At the PBEsol level, the band of the rock of CH3 bonded to three Mo (the higher in wavenumber of 2 such; one mode per cell) at the reacting site after the step OMe* → O* + CH3* (earlier: OMe is adsorbed alone) on bare Mo(110) (1.1 nm² cell) (remark: such values missed their lab check in r2SCAN+rVV10; the product may have lower forms) shows a harmonic wavenumber of 679 cm⁻¹.
According to r2SCAN+rVV10, the band of the symmetric B-H stretch of BH2 bonded to two Ge (one mode per cell) at the reacting site after the step B2H6(g) → BH3* + BH3(g) (at two bonded surface atoms (bare Ge and bare Ge)) on otherwise H-passivated (110) surface of Si (A_cell = 1.3 nm²) (remark: the product may have lower forms) has a harmonic wavenumber of 2541 cm⁻¹, an anharmonic vibrational frequency in the Morse approximation of 2439 cm⁻¹ and a harmonic vibrational frequency upon H-to-D isotopic substitution of 1831 cm⁻¹.
At the r2SCAN+rVV10 level, the band of the Si-O stretch of OH bonded to Si (mixed with the bend of OH bonded to Si; motion of the slab's own bonds; the higher in wavenumber of 2 such; one mode per cell) at the reacting site after the step O-H* + SiMe3(OMe) → O-SiMe2(OMe)* + CH4 on amorphous SiO2 surface with 4.1 OH groups per nm² (A_cell = 1.5 nm²) (remark: such values missed their lab check in r2SCAN+rVV10; one small patch, and a learned potential made the glass; the product may have lower forms) shows a harmonic wavenumber of 1003 cm⁻¹ and a harmonic vibrational frequency upon H-to-D isotopic substitution of 1016 cm⁻¹.
According to HSE06 at r2SCAN's lattice, the P_{C}-P_{Si} complex in 4H-silicon carbide (4H polytype, charge 0, Cs symmetry, local vibrational mode: the 3rd highest of 3, mostly of atoms other than the defect's P, in a phonon gap) (remark: its lab check passed, but had no case like this) has a harmonic wavenumber of 712 cm⁻¹.
According to PBEsol, the band of the Mo-Cl stretch of Cl bonded to Ir and Mo (one mode per cell) at the reacting site after the step MoO2Cl2 → MoOCl2* + O* on Ir(111) with no preadsorbed species (A_cell = 1.0 nm²) (remark: such values missed their lab check in r2SCAN+rVV10; the product may have lower forms) has a harmonic wavenumber of 352 cm⁻¹.
According to PBEsol at r2SCAN's lattice, the v_{O}-H_{i} complex in polar orthorhombic hafnium oxide (Pca21) (charge -1, at a 4-fold site of O, C1 symmetry, local vibrational mode: the highest of 3) has a harmonic wavenumber of 1642 cm⁻¹.
According to rev-vdW-DF2, the band of the rock of CH3 bonded to C (mixed with the rock of CH2 bonded to C and N; the lower in wavenumber of 2 such; one mode per cell) at the reacting site after the step O-H* + Hf(NEtMe)4 → O-Hf(NEtMe)3* + HNEtMe on germanium (100)-(2×1) surface with one OH group and one hydrogen atom per dimer and the groups lined up on one side of the row (A_cell = 1.3 nm²) (remark: the product may have lower forms) has a harmonic wavenumber of 792 cm⁻¹.
At the PBEsol level, the band of the C-C stretch of CH bonded to two C and Ru (mixed with the bend of CH bonded to two C and two Ru; the 2nd highest in wavenumber of 4 such; one mode per cell) at the reacting site after the step RuCp2 → C10H9Ru* + H* (RuCp2 dissociates at a C-H bond of a ring) on Ru(0001) with no preadsorbed species (A_cell = 1.0 nm²) (remark: such values missed their lab check in r2SCAN+rVV10; the product may have lower forms) shows a harmonic wavenumber of 1267 cm⁻¹.